First-principles data

[HSE06 hybrid DFT] Rb₂RuCl₅Br in I4mm, (100) surface plane, slab thickness = 10.6 Å: electron affinity χ = 5.52 eV
[DFT (PBEsol)] RbHgSbSe₃ in P2₁/c, (001) surface plane, slab thickness = 4.2 Å: electron affinity χ = 3.63 eV
[HSE06 hybrid DFT] BaScAuTe3 in P21/m, (001) surface, 9.6 Å film: electron affinity χ = 3.74 eV
[HSE06 hybrid DFT] Cs2CaCl2I2 in I4/mmm, (100) surface, 10.8 Å film: electron affinity χ = 1.34 eV